Simulation summary

Within DFT-r2SCAN, L12 TaRh3 (Pm-3m, No. 221) (temperature: 300 K) is found to have a median mean free path Λ of thermal energy carriers of 30 nm, a median group velocity v_g of the heat carriers of 1.8 km s⁻¹ and a median τ of heat-carrying phonons of 17 ps.
NaLiS (P4/nmm, No. 129) (temperature: 600 K) was studied in DFT-r2SCAN, where its median mean free path Λ of thermal energy carriers equals 4.1 nm, its median group velocity v_g of the heat carriers equals 3.2 km s⁻¹ and its median τ of heat-carrying phonons equals 1.2 ps.
Within r2SCAN+U, Cu2FeAsO6 (P1, No. 1) (temperature: 300 K) is found to have a median mean free path Λ of thermal energy carriers of 29 nm, a median group velocity v_g of the heat carriers of 3.4 km s⁻¹ and a median τ of heat-carrying phonons of 6.9 ps.
CuMnHfS4 (Imma, No. 74) (temperature: 300 K) was studied in DFT-r2SCAN, where its median mean free path Λ of thermal energy carriers equals 85 nm, its median group velocity v_g of the heat carriers equals 2.5 km s⁻¹ and its median τ of heat-carrying phonons equals 27 ps.